MgPbCdCuTe4 in P2/m / DFT (r2SCAN) (remark: without LO-TO splitting) / highest zone-center phonon frequency 298 cm-1
TaWCo6 in P4/mmm / EAM (force field) (remark: without LO-TO splitting) / highest zone-center phonon frequency 291 cm-1
MoNbZr in P3m1 / PET-OMAD-S (machine-learned potential) (remark: without LO-TO splitting) / highest zone-center phonon frequency 182 cm-1
AgPtTi in P4/nmm / hybrid DFT (HSE06) (remark: without LO-TO splitting) / highest zone-center phonon frequency 268 cm-1
Zn2BeSTe2 in P63mc / hybrid DFT (HSE06) (remark: without LO-TO splitting) / highest zone-center phonon frequency 587 cm-1
CaMg2PAs in P3m1 / PET-OMat-S (machine-learned potential) (remark: without LO-TO splitting) / highest zone-center phonon frequency 298 cm-1
TiCrC2 in R3m, on the lattice of TiMoC2 / DFT (PBEsol) (remark: without LO-TO splitting) / highest zone-center phonon frequency 624 cm-1
MgHg2CdS4 in Cm / MACE-MPA-0 (machine-learned potential) (remark: without LO-TO splitting) / highest zone-center phonon frequency 306 cm-1
Ga3In3Sb5As in P3m1 / DFT (PBEsol) (remark: without LO-TO splitting) / highest zone-center phonon frequency 212 cm-1
SnSc2Mg in P4/mmm / DFT (r2SCAN) (remark: without LO-TO splitting) / highest zone-center phonon frequency 275 cm-1
AuLuO2 in P63/mmc / N12 (remark: without LO-TO splitting) / highest zone-center phonon frequency 684 cm-1
NiMn3 in Pm-3m / MEAM (force field) (remark: without LO-TO splitting) / highest zone-center phonon frequency 232 cm-1
VTa5 in P4/mmm, -3% uniaxial strain along [110] / hybrid DFT (HSE06) (remark: without LO-TO splitting) / highest zone-center phonon frequency 225 cm-1
MgRh2Al in P4/mmm / DFT (PBEsol) (remark: without LO-TO splitting) / highest zone-center phonon frequency 365 cm-1
CuAuSn in I4/mmm / hybrid DFT (HSE06) (remark: without LO-TO splitting) / highest zone-center phonon frequency 173 cm-1
GaInZn2Sr in I4mm / DFT (PBEsol) (remark: without LO-TO splitting) / highest zone-center phonon frequency 184 cm-1
LiSc2NbO6 in R3, +1.5% biaxial strain in the (0001) plane / hybrid DFT (HSE06) (remark: without LO-TO splitting) / highest zone-center phonon frequency 740 cm-1
NaAsSe2 in R-3m / vdW-DF-cx (remark: without LO-TO splitting) / highest zone-center phonon frequency 227 cm-1
In3Pd2 in P-3m1 / PET-OMat-S (machine-learned potential) (remark: without LO-TO splitting) / highest zone-center phonon frequency 169 cm-1
PbSc2S4 in R-3m / rVV10 (remark: without LO-TO splitting) / highest zone-center phonon frequency 309 cm-1
Al3BN2P2 in P-4m2, +1.6% biaxial strain in the (001) plane / HISS (remark: without LO-TO splitting) / highest zone-center phonon frequency 757 cm-1
NbWSeTe3 in P3m1 / r²SCAN+rVV10 (remark: without LO-TO splitting) / highest zone-center phonon frequency 282 cm-1
Ni2ZrSi2 in I4/mmm, +1.2% biaxial strain in the (001) plane / hybrid DFT (HSE06) (remark: without LO-TO splitting) / highest zone-center phonon frequency 481 cm-1
Tl2SeSO5 in P1, on the lattice of Cs2SeSO5 / hybrid DFT (HSE06) (remark: without LO-TO splitting) / highest zone-center phonon frequency 1106 cm-1